Computed values

BiSe2 [C2/m], -3.6% uniaxial strain along [010], other dimensions held by rev-vdW-DF2 → directionally averaged hole effective mass (harmonic mean) 0.219 m0, energy relative to the unstrained structure 8.175 meV per atom, uniaxial stress σ (positive in tension) -2.672 GPa
MgSb2O6 [P-31m, #162] by r2SCAN meta-GGA (remark: doubtful) → directionally averaged hole effective mass (harmonic mean) 3.069 m0
SnO2, sheet by optB88-vdW → directionally averaged hole effective mass (harmonic mean) 3.797 m0, mean in-plane stiffness (2D Young's modulus) 109.7 N/m
Al2Zn3O6 [R3m, #160] by vdW-DF-cx → directionally averaged hole effective mass (harmonic mean) 1.184 m0
γ-TeO2 by GGA-PBEsol → directionally averaged hole effective mass (harmonic mean) 3.050 m0
BiAgRbCs [Ama2, #40] by r2SCAN meta-GGA (remark: doubtful) → directionally averaged hole effective mass (harmonic mean) 4.137 m0
C3H5NS2 [P-1, #2], at 4.5 GPa by r2SCAN meta-GGA → directionally averaged hole effective mass (harmonic mean) 0.963 m0
HfTeHI [R3m, #160] by r2SCAN+D3(BJ) → directionally averaged hole effective mass (harmonic mean) 0.604 m0